{"compound": "amorphous In-Zn-O with In:Zn = 2:1", "system": "O atom (bonded to 2 In and 1 Zn at 1.97 to 2.21 Å), pristine, quenched model 2", "method": "r2SCAN with semicore states", "remark": "such values missed their lab check; a learned potential made the glass", "quadrupole coupling C_Q of ¹⁷O [MHz]": 2.42}